Computed values

* La₅NaS₈ in I4̄: PET-OMat-S+D3(BJ) (machine-learned potential) C44 33.38 GPa, VRH Poisson's ratio 0.272, polycrystalline longitudinal elastic wave velocity vl 4.892 km s⁻¹, polycrystalline shear wave velocity 2.740 km s⁻¹, elastic-constant Debye temperature TD 319.4 K
* MgPdInSn in P3m1: PET-MAD-S 1.6 (machine-learned potential) C44 18.97 GPa, VRH Poisson's ratio 0.340, polycrystalline longitudinal elastic wave velocity vl 3.659 km s⁻¹, polycrystalline shear wave velocity 1.800 km s⁻¹, elastic-constant Debye temperature TD 211.7 K
* RbCdSb in P63/mmc: DFT-PBEsol C44 10.33 GPa, VRH Poisson's ratio 0.235, polycrystalline longitudinal elastic wave velocity vl 2.976 km s⁻¹, polycrystalline shear wave velocity 1.752 km s⁻¹, elastic-constant Debye temperature TD 174.8 K
* YCuS₂ in P4̄2₁m: PET-OMAD-S (machine-learned potential) C44 26.10 GPa, VRH Poisson's ratio 0.334, polycrystalline longitudinal elastic wave velocity vl 5.197 km s⁻¹, polycrystalline shear wave velocity 2.592 km s⁻¹, elastic-constant Debye temperature TD 320.0 K
* SnSi₅C₆ in P3m1: PET-OMAD-S (machine-learned potential) C44 119.9 GPa, VRH Poisson's ratio 0.200, hardness (Vickers, empirical estimate) 22.17 GPa, polycrystalline longitudinal elastic wave velocity vl 9.788 km s⁻¹, polycrystalline shear wave velocity 5.996 km s⁻¹, elastic-constant Debye temperature TD 880.2 K
* CaZnCu in P4/nmm: MACE-MPA-0 (machine-learned potential) C44 26.11 GPa, VRH Poisson's ratio 0.303, polycrystalline longitudinal elastic wave velocity vl 3.753 km s⁻¹, polycrystalline shear wave velocity 1.995 km s⁻¹, elastic-constant Debye temperature TD 240.2 K
* Zr₄ZnSn in I422: PET-OMat-S (machine-learned potential) C44 62.86 GPa, VRH Poisson's ratio 0.293, polycrystalline longitudinal elastic wave velocity vl 4.847 km s⁻¹, polycrystalline shear wave velocity 2.623 km s⁻¹, elastic-constant Debye temperature TD 312.3 K
* CdHg₂ZnTe₄ in P4̄m2: DFT (LDA) C44 22.95 GPa, VRH Poisson's ratio 0.345, polycrystalline longitudinal elastic wave velocity vl 3.145 km s⁻¹, polycrystalline shear wave velocity 1.530 km s⁻¹, elastic-constant Debye temperature TD 161.0 K
* Hf₃Ru₃BP₂ in P6̄2m: PET-OMat-S (machine-learned potential) C44 117.3 GPa, VRH Poisson's ratio 0.291, polycrystalline longitudinal elastic wave velocity vl 5.386 km s⁻¹, polycrystalline shear wave velocity 2.923 km s⁻¹, elastic-constant Debye temperature TD 399.1 K
* SiGe4C in P3m1: PET-MAD-S 1.6 (machine-learned potential) C44 47.25 GPa, VRH Poisson's ratio 0.250, hardness (Vickers, empirical estimate) 7.861 GPa, polycrystalline longitudinal elastic wave velocity vl 5.645 km s⁻¹, polycrystalline shear wave velocity 3.259 km s⁻¹, elastic-constant Debye temperature TD 406.1 K
* Cd₂HgZnTe₄ in P4̄m2: PET-MAD-S 1.6 (machine-learned potential) C44 21.36 GPa, VRH Poisson's ratio 0.333, polycrystalline longitudinal elastic wave velocity vl 3.132 km s⁻¹, polycrystalline shear wave velocity 1.569 km s⁻¹, elastic-constant Debye temperature TD 162.5 K
* YPt₃P in P4mm: PET-MAD-S 1.6 (machine-learned potential) C44 61.85 GPa, VRH Poisson's ratio 0.339, polycrystalline longitudinal elastic wave velocity vl 4.170 km s⁻¹, polycrystalline shear wave velocity 2.059 km s⁻¹, elastic-constant Debye temperature TD 265.2 K
* NbTi₂C₂ in R3̄m: PET-OMAD-S (machine-learned potential) (remark: doubtful: the cell is unstable against strain in DFT) C44 55.58 GPa, VRH Poisson's ratio 0.277, polycrystalline longitudinal elastic wave velocity vl 7.105 km s⁻¹, polycrystalline shear wave velocity 3.946 km s⁻¹, elastic-constant Debye temperature TD 568.6 K
* Mg₆SiAl in P4/mmm: DFT-PBEsol C44 24.88 GPa, VRH Poisson's ratio 0.272, polycrystalline longitudinal elastic wave velocity vl 6.358 km s⁻¹, polycrystalline shear wave velocity 3.561 km s⁻¹, elastic-constant Debye temperature TD 436.0 K
* L12 Ni₃Pd: HISS C44 85.27 GPa, max. atomic spin moment ms 0.984 Bohr magnetons, VRH Poisson's ratio 0.326, polycrystalline longitudinal elastic wave velocity vl 4.633 km s⁻¹, polycrystalline shear wave velocity 2.354 km s⁻¹, elastic-constant Debye temperature TD 334.1 K
* MgCuNi₂C in P4/mmm: PET-OMat-S (machine-learned potential) C44 39.69 GPa, VRH Poisson's ratio 0.331, polycrystalline longitudinal elastic wave velocity vl 6.182 km s⁻¹, polycrystalline shear wave velocity 3.106 km s⁻¹, elastic-constant Debye temperature TD 461.1 K